{"compound": "GeSSe", "space_group": "I212121, #24", "method": "DFT-PBEsol", "Debye temperature from elastic constants [K]": 199.2}
{"compound": "ScSeO3Cl", "space_group": "P21/m, #11", "method": "SevenNet-l3i5 (machine-learned potential)", "Debye temperature from elastic constants [K]": 323.9}
{"compound": "LaYO3", "space_group": "P21/m, #11", "method": "DFT-PBEsol", "Debye temperature from elastic constants [K]": 343.6}
{"compound": "SrAg2Se2", "space_group": "P-3m1, #164", "method": "DFT-PBEsol", "Debye temperature from elastic constants [K]": 190.3}
{"compound": "BeCd2Zn2Te5", "space_group": "R3m", "method": "DFT-PBEsol", "Debye temperature from elastic constants [K]": 200.6}
{"compound": "MgCdZn3O5", "space_group": "R3m, #160", "method": "DFT-PBEsol", "Debye temperature from elastic constants [K]": 351.9}
{"compound": "In4PN2Sb", "space_group": "P-4m2, #115", "method": "DFT-PBEsol", "Debye temperature from elastic constants [K]": 189.9}
{"compound": "TaNb5", "space_group": "Cmmm", "method": "DFT-HSE06", "Debye temperature from elastic constants [K]": 239.3}
{"compound": "Cs2Sr2PBi", "space_group": "P4mm", "method": "DFT-PBEsol", "Debye temperature from elastic constants [K]": 127.8}
{"compound": "SrNiCu2", "space_group": "R3m, #160", "method": "DFT-PBEsol", "Debye temperature from elastic constants [K]": 283.2}
{"compound": "Lu3TaN4", "space_group": "Cmmm", "method": "DFT-PBEsol", "Debye temperature from elastic constants [K]": 519.0}
{"compound": "La2Pt2Al", "space_group": "Immm, #71", "method": "DFT-PBEsol", "Debye temperature from elastic constants [K]": 207.9}
{"compound": "ScInPbI6", "space_group": "P312, #149", "method": "DFT-PBEsol", "Debye temperature from elastic constants [K]": 94.68}
{"compound": "Ni2GaAl", "space_group": "P4/mmm, #123", "method": "DFT-PBEsol", "Debye temperature from elastic constants [K]": 426.8}
{"compound": "Ir4Sb4TeSe3", "space_group": "R3, #146", "method": "DFT-PBEsol", "Debye temperature from elastic constants [K]": 336.6}
{"compound": "Mg4ZnTe5", "space_group": "I-4m2, #119", "method": "DFT-PBEsol", "Debye temperature from elastic constants [K]": 188.7}
{"compound": "In3Ga3SbAs5", "space_group": "Pmm2, #25", "method": "DFT-PBEsol", "Debye temperature from elastic constants [K]": 263.1}
{"compound": "KNa2SbS2Se2", "space_group": "Fmm2", "method": "PET-OMAD-S+D3(BJ) (machine-learned potential)", "Debye temperature from elastic constants [K]": 232.4}
{"compound": "BaSrZrPdO6", "space_group": "F-43m, #216", "method": "LC-ωPBE", "Debye temperature from elastic constants [K]": 576.1}
{"compound": "HfNbW2C4", "space_group": "Cmmm, #65", "method": "DFT-PBEsol", "Debye temperature from elastic constants [K]": 600.4}
{"compound": "In3PAs2", "space_group": "Imm2, #44", "method": "PET-MAD-S 1.6 (machine-learned potential)", "Debye temperature from elastic constants [K]": 243.2}
{"compound": "Ga3AlN2P2", "space_group": "R3m, #160", "method": "DFT-PBEsol", "Debye temperature from elastic constants [K]": 467.1}
{"compound": "La2NiZn", "space_group": "R3m, #160", "method": "DFT-PBEsol", "Debye temperature from elastic constants [K]": 154.2}
{"compound": "K2MgZn2Se4", "space_group": "C2/m, #12", "method": "SevenNet-l3i5 (machine-learned potential)", "Debye temperature from elastic constants [K]": 201.4}